Computed values

crystal; space group; theory; result
Mg5Rh4Ga2; P-1; r²SCAN; bulk modulus K 108 GPa
LaSe₂F; P-1; r²SCAN; "44 component of the elastic stiffness tensor in Voigt notation 10.3 GPa; 55 component of the elastic stiffness tensor in Voigt notation 22.8 GPa; 66 component of the elastic stiffness tensor in Voigt notation 18.7 GPa; 14 component of the elastic stiffness tensor in Voigt notation 2.1 GPa; 15 component of the elastic stiffness tensor in Voigt notation -9.9 GPa; 16 component of the elastic stiffness tensor in Voigt notation -0.8 GPa"